* cesium palladium iodide Cs₈PdI₆ (#123), (203) facet: r2SCAN+rVV10 (remark: may be polar) surface energy γ 0.2 J m-2
* Ag₂₃CuS₈Br₈ (001) (#8): r²SCAN surface energy γ 0.2 J m-2
* titanium diantimonide (001) (#12): PBEsol surface energy γ 0.3 J m-2
* B27-titanium monoboride (211): r²SCAN surface energy γ 3.0 J m-2
* Ga₄GeAs₃ (211) (#215): r²SCAN surface energy γ 0.8 J m-2
* Co-Zn-Ga compound Co₄Zn₃Ga₇ (#194), (0001) facet: r2SCAN+rVV10 surface energy γ 1.3 J m-2
* LiCu₅Mg₃Zn₄Al₄Se₁₆ (010) (#1): r²SCAN surface energy γ 0.5 J m-2
* titanium oxide Ti₇O₁₃ (#12), (010) facet: r²SCAN surface energy γ 0.8 J m-2